Simulation summary

Formula & Symmetry & Theory & Calculated band gap [eV] \\
\hline
BaPbTe$_2$ & R$\bar{3}$m, no. 166 & HSE06 & 2.23 \\